Formula	Space group	System	Method	Remark	Result
clean TiN (100) facet	-	reaction [C5H4N]* + Ru(chd)(CO)3 → [C5H4N]Ru(chd)(CO)2* + CO (Ru(chd)(CO)3 = tricarbonyl(1,3-cyclohexadiene)ruthenium) at a full inhibitor layer of pyridine (bound by pyridine → C5H4N* + ½ H2; 4.5 per nm²), lateral cell area: 1.78 nm²	r²SCAN+rVV10	not checked against measurements; from a constrained structure, not a true saddle	E_TS − E(separated reactants) 5.99 eV
aqueous-phase [MnCl2(H2O)4]	-	octahedral coordination, spin sextet	ωB97M-V/SMD//B3LYP-D4 with 12 explicit outer waters	-	total IAO charge on the outer water molecules 0.15 e
dissociative electron attachment to gas-phase WHCl2 yielding WCl2⁻ + H	-	-	CCSD(T)//ωB97X-D3(BJ)	not checked against measurements; a ground state's spin is unsure	thermochemical reaction threshold ΔE(0 K) 0.88 eV
wurtzite-type AlN with zinc substituted on 8.33% and zirconium on 8.33% of the cation sites	-	(0001) film, equibiaxial strain 0%, one SQS realization (Al40Zn4Zr4N48), single polarization domain	GGA-PBEsol	not checked against measurements	elastic stiffness C11 335 GPa; elastic stiffness C12 140 GPa; elastic stiffness C13 115 GPa; elastic stiffness C33 296 GPa; elastic stiffness C44 96 GPa
WO3(001) (monoclinic, clean surface)	-	ordered monolayer of the alcohol C4H10O (R-OH → RO* + H*, R = butyl, H* on a surface anion)	optB88-vdW on rev-vdW-DF2 geometries	this kind of calculation missed its lab check; at one density or more, protons moved, so the layer isn't quite the equation's product	grafting density σ with the lower energy per molecule (tested at 1.84 and 3.69) 3.69 molecules/nm²
a C dangling bond (backed by three Si) near the interface of nitrided SiO2 on the polar faces of 4H-SiC	-	0.9 Å into the 4H-SiC from interface 2, the C face, (000-1), of 4H-SiC against nitrided SiO2, total charge 0, reaction: C• + H2 → C-H + H	RPBE	one path at one site in one model; the same calculation in HSE06 missed its lab check	formation energy of the initial state from the neutral dangling bond and gas-phase H2 1.11 eV; transition-state energy relative to the isolated neutral dangling bond and gas-phase H2 1.15 eV; energy of the final state with respect to the neutral dangling bond plus free H2 1.15 eV; ΔE of reaction, isolated reactants to isolated products 0.48 eV
amorphous In-Ga-Zn oxide (In:Ga:Zn = 3:1:2)	-	Ga atom (bonded to 4 O at 1.83 to 1.89 Å), defect-free, quenched sample 6	r²SCAN	such values missed their lab check; a learned potential made the glass	gallium-71 quadrupolar coupling C_Q 18.2 MHz; η (EFG) 0.77
ligand substitution in water (C6H4O2²⁻ + [Ga(H2O)6]³⁺ ⇌ [Ga(C6H4O2)(H2O)4]⁺ + 2 H2O)	-	ligand, in any protonation state: catecholate	LC-ωPBE-D3(BJ)/SMD//B3LYP-D4 with no outer waters	the same calculation in ωB97M-V/SMD missed its lab check; the method's mean absolute error on like measurements is 8.8 log units	log10 of the association constant at 25 °C 44.4
polar orthorhombic Hf0.5Zr0.5O2 (space group 29) with cation-site Ga at 6.25% and compensating O vacancies on 1.56% of the O sublattice	-	on a (111) polar-phase template at +3% epitaxial strain, in its own energetically favored orientation, one Hf15Zr15Ga2O63 quasirandom configuration	r²SCAN+rVV10	the best-oriented polar phase is strongly distorted	Bader charge of Ga (average) 2.00 e; Bader charge of Hf (average) 2.73 e; Bader charge of Zr (average) 2.68 e; Bader charge of O (average) -1.35 e
diamond cubic Si	-	substitutional Zn impurity (Zn_Si), net spin moment: 2 μB for charge 0, 1 μB for charge -1	DD-r²SCAN	the spin is unsure; the carrier changes its orbital on the way; from an extrapolated curve; such barriers missed their lab check, and real ones can be far lower	height of the crossing point above the initial-state minimum in the configuration coordinate diagram, electron capture at q = 0 1.10 eV; Marcus activation energy for electron capture by the defect in charge state 0 1.46 eV; E_b,p (classical, CC diagram, q = -1 before capture) 0.24 eV; hole capture barrier from Marcus theory (initial charge state -1) 0.10 eV
isolated neutral V–Cr atom pair	-	unrestricted formalism, lowest electronic state obtained	scalar-relativistic ωB97M-V	unlike r2SCAN's	excess of α over β electrons at an interatomic distance of 0.35 Å 1
the reaction BOC(CH3)(CHC(CH3)(O))* → acac* + B* on Rh(211)	-	acac: acetylacetonate	r²SCAN+rVV10//rev-vdW-DF2	the same calculation in rev-vdW-DF2 missed its lab check; the slab's lower magnetic state isn't used	activation barrier relative to the adsorbed reactant 1.30 eV
β-ZrF4(-111)	-	reaction Zr* + F* + CH3OH(g) → Zr(OCH3)* + HF(g) at a top Zr atom (originally bonded to 6 F), 1.80 nm² cell	ωB97M-V//r²SCAN+rVV10	not checked against measurements	reaction energy of the ligand's uptake 0.08 eV
fluorite CaF2	-	C interstitial defect (C_i)	HSE06	a lower state may be missing; the host's gap may be too narrow; this method missed its lab check	(2+/+) level relative to the valence band maximum 3.78 eV; (2+/+) level's depth below the conduction band minimum 5.66 eV; (+/0) level relative to the valence band maximum 4.81 eV; donor ionization energy (+/0) 4.63 eV; acceptor ionization energy (0/-) 6.80 eV; (0/-) level's depth below the conduction band minimum 2.64 eV
CdSnO3 (4H)	-	P31c phase, no external stress	r²SCAN+rVV10	not checked against measurements; the 4H hexagonal cell's phonons weren't tested	min. lattice const. 5.538 Å; intermediate unit-cell dimension 5.538 Å; largest unit cell length 9.863 Å; V_f.u. 65.49 Å3; maximum ionic displacement relative to the ideal sites 1.21 Å
GaInZnO4	R3m, No. 160	Cr interstitial defect (Cr_i), Δμ_i = 0 for all elements, relative to the elemental phases	r²SCAN with HSE06 band edges	a lower state may be missing; an unsure finite-size correction; not checked against measurements	formation energy (E_F = E_g/2) -1.46 eV; thermodynamically stable charge state at E_F = E_VBM + E_g/2 3 e